{"compound": "MoWVSi6", "space_group": "No. 42", "method": "r2SCAN+SOC", "density of electronic states g(E) within roughly 0.2 eV on either side of the Fermi level [states/eV per atom]": 0.316}